HSE06 hybrid DFT gives the (110) surface of Ta5Ru (P4/mmm) (11.3 Å film) (remark: doubtful: it includes the strain energy of another functional's geometry) an E_surf of 2.84 J/m². MS-B86bl predicts that Pt₅Cu₄ intermetallic (I4/mmm, No. 139) has a density of states within about 0.2 eV of the Fermi energy of 0.954 states/eV per atom. vdW-DF-C09 predicts that the Al_Sn defect (next to 3 S and 3 Te) in Pb₃Sn₂S₂Te₃ (Cm, No. 8) (1 in 6) (remark: doubtful: it includes the strain energy of another functional's geometry) has a substitution energy of 0.17 eV. r2SCAN meta-GGA predicts that the neutral v_O defect (site 1 of 4) in PdCuP₂O₇ (C2, No. 5) (33-atom cell) (remark: not the ground state) has a density of states within about 0.4 eV of the Fermi energy of 0.135 states/eV per atom, a spin polarization near the Fermi level of -13.00 %, a total magnetization of the cell of 2.999 μB and a maximum atom-resolved spin moment of 0.724 μB. rVV10 predicts that an atomically thin sheet of TlNbOBr₄ (C2, No. 5) (1 layer) has a hole conductivity effective mass (directional harmonic mean) of 0.619 m_0. mBEEF predicts that the neutral Mg_Y defect in Mg₄YPt₂ intermetallic (P4₂/mnm, No. 136) (28-atom cell, from the pure elements) (remark: doubtful: it includes the strain energy of another functional's geometry) has a formation energy of 1.47 eV. r2SCAN meta-GGA gives Hf substituting for Ca (site 1 of 3) in Ca6Si2O (P21/c) (1 in 24) a total magnetization of the cell of 2 μB. rev-vdW-DF2 predicts that the (100) surface plane of Pd₄Au₃Sn intermetallic (I4/mmm, No. 139) (10.4 Å film) (remark: doubtful: it includes the strain energy of another functional's geometry) has an E_surf of 1.35 J/m². r²SCAN+SOC predicts that the (100) surface plane of copper germanide Cu₈Ge (I4/mmm, No. 139) (15.3 Å film) has a work function of 4.33 eV. HISS gives the (010) surface of Nb8Fe (Fmmm) (9.7 Å film) a work function of 3.92 eV. HISS gives the (11-20) surface of Sc2CuGa3 (P3m1) (4.2 Å film) a theoretical band-gap energy of 0.00 eV. DFT (PBEsol) gives the nickel gallium sulfide Ni₂GaS₃ (Cc, No. 9) an incompressibility of 105 GPa. PET-MAD-S 1.6 (machine-learned potential) gives the mercury phosphide HgP₂ (P4₃2₁2, No. 96) a lowest ω_opt(Γ) (< 0 if imaginary) of 28.13 cm-1. r²SCAN+D3(BJ) predicts that the neutral Mg_Zn defect (15-fold site) in MgCu₆Zn₆ intermetallic (P6/mmm, No. 191) (39-atom cell, from the pure elements) has a formation energy of -0.18 eV. DFT (PBEsol) predicts that Pb₇S₃Se₄ (C2/m, No. 12) has an E_f of -0.54 eV per atom. As measured, undoped Mg2Si (cubic, Fm-3m) has a band gap of 0.77 eV. HSE06 hybrid DFT gives the Cl_Si defect in antifluorite Mg₂Si (1 in 16) (remark: doubtful) a theoretical largest gap near EF of 0.366 eV. HSE06 hybrid DFT gives the cesium lithium cadmium oxide CsLiCdO₂ (P1̄, No. 2) a lattice constant a of 3.678 Å, a cell length b of 6.052 Å, a c-axis lattice parameter of 8.430 Å, a mass density of 5.391 g/cm3, a mean nearest-neighbour (NN) spacing of 2.256 Å and a shortest interatomic distance of 1.974 Å. HSE12 gives Zr₂NiAsP(112̄0) (P6₃/mmc, No. 194) (5.7 Å film) a density of states within about 0.2 eV of the Fermi energy of 0.359 states/eV per atom. DFT (PBEsol) gives the (11-20) surface of IrRhZn4Si2 (P-6m2) (6.0 Å film) (remark: doubtful: the cell's symmetry or starting geometry may have kept it from a lower structure) a work function of 4.84 eV. DFT-LDA predicts that the Au_Ti defect in TiPt₈ intermetallic (I4/mmm, No. 139) (20% Au) has a density of states within about 0.4 eV of the Fermi energy of 0.977 states/eV per atom. MS-B86bl gives the As_Bi defect in NaMnBi intermetallic (P4/nmm, No. 129) (1 in 8) a total magnetization of the cell of 0.002 μB and a maximum atom-resolved spin moment of 3.986 μB. SevenNet-0 (machine-learned potential) predicts that CoCu₄Al₅ intermetallic (C2/m, No. 12) has an E_f of -0.29 eV per atom. DFT (PBEsol) gives CoPtCu₂ intermetallic (P4mm, No. 99) a theoretical band-gap energy of 0.00 eV. SevenNet-0 (machine-learned potential) predicts that Pt6AlIn (Fm-3m) has a ν_VRH of 0.399, a vL (polycrystal) of 4.074 km s⁻¹, a transverse sound velocity vt of the polycrystalline aggregate of 1.669 km s⁻¹ and a Debye temperature ΘD from the average sound velocity of 223.5 K. r²SCAN+rVV10 gives the (112̄0) surface plane of strontium nickel copper silicide Sr₂NiCu₃Si₂ (P3m1, No. 156) (4.1 Å film) a density of states within about 0.2 eV of the Fermi energy of 0.586 states/eV per atom. HSE06 hybrid DFT predicts that ordered In₀.₂₅Ga₀.₇₅As₀.₅Sb₀.₅ (Cm, No. 8) (remark: doubtful: it includes the strain energy of another functional's geometry) has an E_f of -0.32 eV per atom. r2SCAN meta-GGA gives the (11-20) surface of SrVZnF6 (P312) (5.4 Å film) an E_surf of 0.63 J/m². HISS+SOC gives an atomically thin sheet of aluminum telluride Al₂Te₅ (C2/m, No. 12) (1 layer) a theoretical band-gap energy of 1.96 eV. r2SCAN meta-GGA predicts that a neutral Cs interstitial in Cs2As3 (Fmmm) (30-atom cell, Cs-rich) has a formation energy of 0.46 eV. r2SCAN meta-GGA predicts that the Au_Pd defect (site 1 of 2) in D022 NbPd₃ (1 in 27) has a density of states within about 0.4 eV of the Fermi energy of 0.483 states/eV per atom. DFT (PBEsol) predicts that the tin lead oxide SnPb₅O₈ (P2/m, No. 10) has a strong-absorption onset (α = 10 μm⁻¹) of 2.216 eV, a R(589 nm) of 26.47 %, a refractive index at a wavelength of 589 nm of 3.070, an extinction coefficient κ (λ = 589 nm) of 0.367, a refractive index at a wavelength of 193 nm of 1.930 and an extinction coefficient κ (λ = 193 nm) of 1.650. r2SCAN meta-GGA gives the (11-20) surface of CdZn3S4 (R3m) (7.7 Å film) an electron affinity (EA) of 3.64 eV.